Calculated properties

[HSE06-D3(BJ)//r2SCAN+rVV10] clean Ge(001)-(2×1) apart from the reaction site, reaction CH2CH(CH3)2* → H* + CH2C(CH3)2(g) (β-hydride elimination; the group's β H atom goes to a surface Ge atom that is two bonds from its site) at the two atoms of one dimer (Ge-CH2CH(CH3)2 and Ge-H), in-plane supercell area 2.56 nm² (remark: not checked against measurements): activation energy Ea = 1.61 eV, backward barrier from the adsorbed products = 0.69 eV, overall activation energy, largest rise from any state to a later one, with desorption included = 1.96 eV
[RPBE//r2SCAN+rVV10] clean Si(001)-(2×1) apart from the reaction site, reaction Al(CH3)2* → AlCH3* + CH3* (decomposition of an adsorbed fragment; the group's CH3 moves to a surface Si atom that is three or more bonds from its site, and its Al atom bonds to a surface Si atom that is two bonds from its site) at the two atoms of one dimer (Si-Al(CH3)2 and Si-CH3), in-plane supercell area 2.36 nm² (remark: r2SCAN+rVV10 missed its lab check on barriers; a state with two lone dangling bonds may have a lower, spin-polarized form; the reference surface relaxed to a lower form): activation energy Ea = 0.35 eV, reverse activation barrier Ea(rev) = 1.01 eV
[rev-vdW-DF2//r2SCAN+rVV10] NiCl2(10-14), ligand transfer Cl* + Sn(acac)2 → acac* + SnCl(acac), which hands acac to a top Ni atom (originally bonded to 5 Cl), 1.44 nm² slab cell (remark: r2SCAN+rVV10 missed its lab check on barriers; a lower path may exist; crowded by its periodic images; no saddle was found; the barrier may be largely the molecule's release from another site): energy barrier from the adsorbed state = 1.14 eV
[HSE06-D3(BJ)//r2SCAN+rVV10] hydroxylated monoclinic HfO2(-111) surface with terminal and bridging OH densities of 2.3 and 2.3 nm⁻², respectively, reaction Fe(CO)5 → Fe(CO)4* + CO (neutral ligand's displacement), in-plane supercell area 1.31 nm² (remark: not checked against measurements): energy barrier measured from the adsorbed state = 1.40 eV, apparent activation energy (TS relative to the separated reactants) = 0.47 eV, backward barrier from the adsorbed products = 0.58 eV, overall activation energy, largest rise from any state to a later one, with desorption included = 1.40 eV
[ωB97M-V//r2SCAN+rVV10] GaF3(01-12) slab at its fivefold-coordinated site, ligand transfer F* + SOCl2 → Cl* + SOFCl, which hands Cl to a top Ga atom (originally bonded to 5 F), 2.01 nm² slab cell (remark: r2SCAN+rVV10 missed its lab check on barriers; the barrier may be largely the molecule's release from another site): energy barrier from the adsorbed state = 1.00 eV, energy of the transition state relative to the isolated reactants = -0.49 eV, backward barrier from the adsorbed product state = 0.42 eV
[HSE06-D3(BJ)//r2SCAN+rVV10] α-cristobalite SiO2(101) with 4.9 × 10¹⁴ Si-CH3 cm⁻², etch step (*O)3Si(CH3) + HF(g) → (*O)2SiF(CH3) + *OH (HF breaking the Si-O back bond), A_cell = 1.63 nm² (remark: r2SCAN+rVV10 missed its lab check on barriers; a higher saddle may lie on the way; the saddle covers only a later part of the step): activation energy Ea with respect to the adsorbed reactant state = 1.34 eV, E(TS) − E(separated reactants) = 0.96 eV
[HSE06-D3(BJ)//r2SCAN+rVV10] Si0.5Ge0.5(100)-(2×1) with its dimer atoms each bearing one H, etch step H2O2(g) → H2O (near the surface, with no covalent bond to it) + O (on its neighbour Si and a further Si), with the surface's Si-Si parted (the first reaction of H2O2 near the Ge-Si back bond of (*Si)2(*SiH)GeH), near the site: one Si atom starts bonded to Si at 2.35, Ge at 2.38, Ge at 2.40, Ge at 2.41 Å, 1.22 nm² cell (remark: r2SCAN+rVV10 missed its lab check on barriers; another bond may react more easily; one random arrangement of the alloy): energy barrier from the adsorbed state = 1.02 eV, energy of the transition state relative to the isolated reactants = 0.75 eV, barrier height for the reverse reaction = 5.66 eV, overall barrier (largest rise from any state to a later one) = 1.02 eV
[RPBE//r2SCAN+rVV10] MgCl2(10-14), ligand transfer Cl* + Ga(CH3)3 → CH3* + GaCl(CH3)2, which hands CH3 to a top Mg atom (originally bonded to 5 Cl), 1.56 nm² cell (remark: r2SCAN+rVV10 missed its lab check on barriers; no saddle was found): energy barrier from the adsorbed state = 0.82 eV, overall energy barrier, desorption included (largest energy rise from any state to any later state) = 1.07 eV